Computed values

[r2SCAN+rVV10] zinc-blende gallium antimonide (F-43m, No. 216), W substitutional on Ga (WGa) (remark: this charge state isn't settled): nearest-neighbor W-Sb distance (charge state 0) = 2.66 Å, W displacement from the ideal lattice site, charge state 0 = 0.05 Å, nearest-neighbor W-Sb distance (charge state -1) = 2.59 Å, W displacement from the ideal lattice site, charge state -1 = 0.01 Å
[r2SCAN+rVV10] rhombohedral antimony(III) telluride, W in an interstitial position (W(i)): nearest-neighbor W-Sb distance (charge state +2) = 2.74 Å
[r2SCAN+rVV10] zinc-blende indium(III) antimonide (F-43m, No. 216), W substitutional on In (WIn): nearest-neighbor W-Sb distance (charge state +1) = 2.67 Å, W displacement from the ideal lattice site, charge state +1 = 0.08 Å